Simulation summary

1. LaScHf2O7 in C2/c, #15, C2 chemical order, 33% hetero-pairs: r2SCAN (remark: doubtful: it includes the strain energy of another functional's geometry) formation energy per atom -3.72 eV per atom
2. Sr2CuO4 in I4/mmm, #139, uniaxial [001] strain of +1.5%: LDA ⟨ε⊥⟩ -0.350 %
3. ZrMoO5 in Pm, #6: PBE cell length a 3.975 Å, cell parameter along the b axis 3.795 Å, cell parameter along the c axis 6.591 Å, density ρ 4.511 g cm⁻³, mean nearest-neighbour (NN) spacing 1.891 Å, conventional unit cell angle β 98.44 °
4. ReFe3Ge8 in C222, #21: SevenNet-0 (machine-learned potential) (remark: doubtful: it relaxed to a cell whose proportions differ from the given one's by over 8%) average volume per atom 15.3 Å3/atom
5. YInAlN3 in P3m1, #156: PET-OMat-S (machine-learned potential) (remark: without LO-TO splitting) ω_max(Γ) 611 cm-1
6. GaAl3As4 in Amm2, -1.5% uniaxial strain along [100]: PBEsol (remark: without LO-TO splitting) ω_max(Γ) 381 cm-1
7. AlTaO4 (aluminum orthotantalate) in Cmmm, #65: LDA calculated band-gap energy 1.75 eV
8. Tl4SnS4 in P-43m: LDA K0 40 GPa
9. MgY2O4 in I4/mmm, #139, at a pressure of 2 GPa: optB88-vdW calculated band-gap energy 3.15 eV
10. La4InSnSi4 in P4/m, #83, at a pressure of 4.5 GPa: r2SCAN mean density of states in a window of roughly ±0.2 eV centred on EF 0.425 states/eV per atom
11. CeAgSn in P63mc, #186: PBE+D3 (remark: doubtful) mean density of states in a window of roughly ±0.2 eV centred on EF 2.434 states/eV per atom, near-EF spin polarization 93.19 %
12. ScInN2 in Cmmm: PBEsol (remark: doubtful) average ε∞ 9.565, direction-averaged n(0) 3.093
13. AgSbCl4 in P-1, #2: PBE+D3(BJ) mean density of states in a window of roughly ±0.2 eV centred on EF 0.602 states/eV per atom
14. YScAlN3 in P3m1, #156: MACE-MPA-0 (machine-learned potential) softest optical mode frequency at q = 0 (negative if unstable) 79.12 cm-1
15. ScBN2 in P-6m2, #187, in the AlBN2 lattice: vdW-DF2 mean density of states in a window of roughly ±0.2 eV centred on EF 0.401 states/eV per atom, Fermi velocity averaged over the Fermi surface 2.365 10⁵ m/s
16. Ge2BC2 in I4/mmm: RPBE mean density of states in a window of roughly ±0.2 eV centred on EF 0.162 states/eV per atom
17. Ca2AsH in P4/mmm: PET-OMAD-S (machine-learned potential) Hill shear modulus 32.28 GPa, Young's modulus (Voigt–Reuss–Hill average) 78.95 GPa, elastic constant C11 97.50 GPa, elastic constant C12 32.21 GPa, elastic constant C13 17.16 GPa, elastic constant C33 99.61 GPa
18. InGa3As4 in Amm2, #38, ε_biax = +3% in the (001) plane: SevenNet-0 (machine-learned potential) softest optical mode frequency at q = 0 (negative if unstable) 57.92 cm-1
19. Cd3STe2 in Cm, #8, ε_biax = +1.2% in the (001) plane: PET-OMAD-S (machine-learned potential) strain energy per atom 1.892 meV atom⁻¹, mean in-plane stress σ∥ (positive = tensile) 0.825 GPa
20. Si7C in P3m1, #156, uniaxial [11-20] strain of -1.6%: PBE Fermi-level density of states 0.093 states/eV per atom, strain energy per atom 2.015 meV atom⁻¹, σ_uniaxial (tensile > 0) -2.251 GPa
21. cubic indium monoarsenide in F-43m, #216: PBEsol cell length a 6.088 Å, density ρ 5.587 g cm⁻³, mean nearest-neighbour (NN) spacing 2.636 Å, smallest first-neighbour distance of arsenic 2.636 Å, maximum first-shell bond length around arsenic 2.636 Å [measured: a = 6.057 Å (300 K), density = 5.667 g/cm³ (cubic, 300 K)]
22. ScB2N3 in P63/mmc, #194: PET-OMat-S (machine-learned potential) (remark: doubtful: it includes the strain energy of another functional's geometry) formation energy per atom 0.31 eV per atom
23. Ta3Nb5N8 in Imm2: PET-OMAD-S (machine-learned potential) softest optical mode frequency at q = 0 (negative if unstable) 106.0 cm-1
24. Sr2HfZrO6 in P4/mmm, #123: TASK (remark: doubtful) hole effective mass mh* harmonically averaged over directions 1.320 mₑ